DFT results

With LDA, we obtain for a substitutional phosphorus impurity at the sulfur site in NbMoSSe3 (Pmm2, orthorhombic) (1 in every 4 substituted) a density of states within about 0.4 eV of the Fermi level of 0.552 states/eV per atom.

Calculations on a neutral gallium-on-scandium antisite defect (8-fold site) in Sc4PdCu2Ga (R-3m, rhombohedral) (supercell size: 32 atoms) with HISS yield a density of states within about 0.4 eV of the Fermi level of 0.479 states/eV per atom.